According to revPBE, OsCoNiSi6 (space group Imm2) (remark: doubtful: it includes the strain energy of another functional's geometry) has a formation energy of -0.28 eV per atom.
At the PET-OMat-S (machine-learned potential) level, ordered ZrSe0.5Te1.5 (space group P-3m1) (ordered, space group P-3m1, 20% unlike pairs) (remark: doubtful: it includes the strain energy of another functional's geometry) shows a formation energy of -0.88 eV per atom.
According to DFT-PBE, InAlPSb (space group R3m) (remark: doubtful: it includes the strain energy of another functional's geometry) has a formation energy of -0.14 eV per atom.
At the DFT-PBEsol level, LaTaO4 (space group I-4m2) shows a formation energy of -3.20 eV per atom.
At the PBE+D3(BJ) level, NbW3S8 (space group Pmm2) shows a formation energy of -1.00 eV per atom.
At the revPBE level, CaSnO2S (space group P4/mmm) (remark: doubtful: it includes the strain energy of another functional's geometry) shows a formation energy of -1.41 eV per atom.
At the PET-OMat-S (machine-learned potential) level, MgCd2SSe2 (space group P-3m1) shows a formation energy of -0.73 eV per atom.
At the DFT-PBEsol level, LiInTe2 (space group R3m) shows a formation energy of -0.51 eV per atom.